With r2SCAN-D4/SMD//B3LYP-D4 with no outer waters, we obtain for the aqueous conversion of [Hf(C5H7O2)2(H2O)4]²⁺ (square antiprismatic, singlet, ligand bound by 4 carbonyl O) to [Hf(C5H7O2)2(H2O)3]²⁺ (capped trigonal prismatic, singlet, ligand bound by 4 carbonyl O) (balanced by liquid water; ligand, in any protonation state: acetylacetonate) (remark: not checked against measurements) a ΔG° at 25 °C of 4.9 kJ/mol.
With ωB97M-V/SMD//B3LYP-D4 with no outer waters, we obtain for the aqueous conversion of [Y(C2H4O7P2)(H2O)4]⁻ (capped trigonal prismatic, singlet, ligand bound by 3 phosphoryl O, protonated at alcohol O) to [Y(C2H5O7P2)(OH)(H2O)6]⁻ (dodecahedral, singlet, ligand bound by 1 phosphoryl O, protonated at alcohol O and phosphoryl O) (balanced by liquid water; ligand, in any protonation state: 1-hydroxyethane-1,1-diphosphonate) (remark: not checked against measurements) a ΔG° at 25 °C of 44.4 kJ/mol.
Calculations on the aqueous conversion of [Co(HSO4)(H2O)5]²⁺ (octahedral, singlet, ligand bound by 1 sulfuryl O, protonated at sulfuryl O) to [Co(HSO4)(H2O)5]²⁺ (octahedral, quintet, ligand bound by 1 sulfuryl O, protonated at sulfuryl O) (ligand, in any protonation state: sulfate) with PBE0-D3(BJ)/SMD//B3LYP-D4 with no outer waters (remark: not checked against measurements) yield a ΔG° at 25 °C of 7.6 kJ/mol.
With LC-ωPBE-D3(BJ)/SMD//B3LYP-D4 with no outer waters, we obtain for the aqueous conversion of [Pt(CH2N5)2(H2O)2] (square planar, singlet, ligand bound by 2 ring N) to [Pt(CH2N5)(CH3N5)(OH)(H2O)] (square planar, singlet, ligand bound by 2 ring N, protonated at ring N) (balanced by liquid water; ligand, in any protonation state: 5-aminotetrazolate) (remark: not checked against measurements) a ΔG° at 25 °C of -7.5 kJ/mol.
Calculations on the aqueous conversion of [Zr(C2H5O2)(OH)(H2O)5]²⁺ (distorted capped octahedral, singlet, ligand bound by 1 alcohol O, protonated at alcohol O) to [Zr(C2H5O2)(OH)(H2O)6]²⁺ (dodecahedral, singlet, ligand bound by 1 alcohol O, protonated at alcohol O) (balanced by liquid water; ligand, in any protonation state: ethylene glycol) with PBE0-D3(BJ)/SMD//B3LYP-D4 with no outer waters (remark: not checked against measurements) yield a ΔG° at 25 °C of 14.7 kJ/mol.